Calculated properties

Compound & Case & Theory & Remark & Result \\
\hline
Ru(C2H5)Cp(CO)2 adsorbed on Ru(0001) precovered with 1.3 (Cp) per nm² & 1.59 nm² cell & rev-vdW-DF2 & - & Bader charge on the adsorbate (net) -0.86 e; change in surface work function after adsorption -0.48 eV; harmonic ν_max of the adsorbate 3159 cm^-1 \\
H2* on C-precovered Ir(111), 3.9 C nm⁻² & 1.03 nm² surface supercell & rev-vdW-DF2 & an adsorbed state may be short-lived; only a state on top of the layer, and a chemisorbed one may have been missed & Bader charge on the adsorbate (net) -0.01 e; change in surface work function after adsorption 0.00 eV; harmonic ν_max of the adsorbate 4288 cm^-1 \\
Ni(EtCp)2 adsorbed on α-cristobalite SiO2(101) with 4.9 single silanols per nm² & molecular adsorbate, areal density 0.61 nm⁻² & r2SCAN+rVV10 & - & Bader charge on the adsorbate (net, positive for electron loss) 0.05 e; adsorbate-induced shift of the vacuum level -0.30 eV; absolute Hirshfeld spin moment of the adsorbate 1.98 μB \\
BHOH on Mo(110) & - & rev-vdW-DF2 & - & Bader charge on the adsorbate (net) -0.50 e; ΔΦ_ads at an area of 1.12 nm² per adsorbate 0.01 eV; harmonic ν_max of the adsorbate 3659 cm^-1 \\
NH2* on N-precovered Rh(111), 6.0 N nm⁻² & 1.01 nm² surface supercell & rev-vdW-DF2 & the layer has a lower arrangement that the search missed & Bader charge on the adsorbate (net) -0.16 e; change in surface work function after adsorption -0.50 eV; harmonic ν_max of the adsorbate 3425 cm^-1 \\
SiH3SiHSiH3 on Si-terminated C54 TiSi2(111) with 8.8 preadsorbed Br atoms per nm² & 1.36 nm² surface supercell & rev-vdW-DF2 & the surface itself rearranges; the layer rearranges into a higher form than its reference, and a lower one may exist; the layer has a lower arrangement that the search missed; the search may have missed a lower arrangement of the layer; may include a further rebuilding of the surface; the layer is metastable & Bader charge on the adsorbate (net) 0.25 e; change in surface work function after adsorption -0.17 eV; harmonic ν_max of the adsorbate 2175 cm^-1 \\
SiH2I* on CoSi2(111) (Si-terminated) with 6.3 I per nm² pre-adsorbed & 1.12 nm² surface supercell & rev-vdW-DF2 & - & Bader charge on the adsorbate (net) -0.07 e; change in surface work function after adsorption 0.12 eV; harmonic ν_max of the adsorbate 2162 cm^-1 \\
HNEtMe adsorbed on fluorinated α-Al2O3(0001), with 15.3 bridging F per nm² & coverage 0.73 per nm², intact & r2SCAN+rVV10 & - & Bader charge on the adsorbate (net, positive for electron loss) 0.03 e; adsorbate-induced shift of the vacuum level -0.31 eV \\